Calculated properties

- Si5C (space group No. 119): PET-MAD-S 1.6 (machine-learned potential) E_f 0.23 eV atom⁻¹
- Ca-Pt-Al-Sn compound Ca3PtAl3Sn2 (space group No. 189): PET-OMAD-S (machine-learned potential) shear modulus (VRH average) 42.05 GPa, Young's modulus (Voigt–Reuss–Hill average) 103.1 GPa, c11 103.3 GPa, c12 29.18 GPa, c13 46.65 GPa, c33 117.8 GPa
- lanthanum indium aluminum germanide (LaInAlGe2) (space group No. 156): PET-OMat-S (machine-learned potential) minimum optical phonon frequency ω_min at the Γ point (imaginary modes negative) 71.10 1/cm
- Al2Ti4O11 (space group P-1): rVV10 hole effective mass m_h* harmonically averaged over directions 4.160 m_e, shear modulus (VRH average) 27.22 GPa, Young's modulus (Voigt–Reuss–Hill average) 67.52 GPa, Poisson's ratio (Voigt–Reuss–Hill average) 0.240
- copper bismuth manganese oxide (CuBi2MnO6) (space group No. 12): hybrid DFT (HSE06) (remark: not the ground state) E_f -1.13 eV atom⁻¹
- MgScNO (space group P4/mmm), at 2.5 GPa: DFT (r2SCAN) (remark: without LO-TO splitting) highest Γ-point phonon frequency 566 1/cm
- Zr3S2Se4 (space group No. 146): PET-OMat-S+D3(BJ) (machine-learned potential) c44 16.14 GPa, Poisson's ratio (Voigt–Reuss–Hill average) 0.221
- ordered Hg0.6Zn0.4Se (space group No. 160): hybrid DFT (HSE06) theoretical direct gap E_g,dir 0.382 eV